Ga4Bi3Sb [I4mm] by DFT-PBEsol => average DOS within approximately ±0.2 eV of the Fermi level 0.276 states/eV per atom
SrAg2Si2 [I4/mmm], +2% biaxial strain in (001), no Poisson relaxation by DFT-r2SCAN => average DOS within approximately ±0.2 eV of the Fermi level 0.306 states/eV per atom, total energy per atom referenced to zero strain 7.863 meV per atom, mean in-plane normal stress in the tension-positive convention 3.041 GPa
K2TcF6 [P-3m1] by DFT-r2SCAN (remark: doubtful: the average over energy may be far from the value at the Fermi level itself, and can even change the other way) => average DOS within approximately ±0.2 eV of the Fermi level 1.740 states/eV per atom
Ti4FeAl5 [P4/mmm], cell parameters taken from Mn4FeAl5 by DFT-r2SCAN (remark: doubtful: it relaxed to a cell whose proportions differ from the given one's by over 8%) => average DOS within approximately ±0.2 eV of the Fermi level 0.686 states/eV per atom